Simulation summary

With HSE06, we obtain for VTa (space group Pm$\bar{3}$m) (1 + 1 superlattice) a D(E) averaged from about 0.4 eV below to about 0.4 eV above E$_{F}$ of 1.282 states/eV per atom.
Calculations on Al$_{4}$CuRu (space group P4/mcc) with rev-vdW-DF2 yield a D(E) averaged from about 0.4 eV below to about 0.4 eV above E$_{F}$ of 0.543 states/eV per atom.
With optB88-vdW, we obtain for MoBiSr$_{4}$H$_{4}$ (space group Cmmm) a D(E) averaged from about 0.4 eV below to about 0.4 eV above E$_{F}$ of 0.358 states/eV per atom, a spin polarization ratio near the Fermi energy of -21.14 % and a largest on-site spin moment of 3.515 μ_B.
Calculations on Bi$_{3}$AlGa$_{2}$ (space group Pmm2) (on the lattice of Ga2AlSb3) with WC yield a D(E) averaged from about 0.4 eV below to about 0.4 eV above E$_{F}$ of 0.068 states/eV per atom.